Calculated properties

We ran HSE06 on the Nb5In(101) surface (P4/mmm) (9.6 Å thick layer) and found that its D(E) averaged from about 0.2 eV below to about 0.2 eV above EF is 0.508 states/eV per atom. We ran HSE12s on the ScRhSi3(100) surface (Cmmm) (7.8 Å thick layer) and found that its D(E) averaged from about 0.2 eV below to about 0.2 eV above EF is 0.358 states/eV per atom.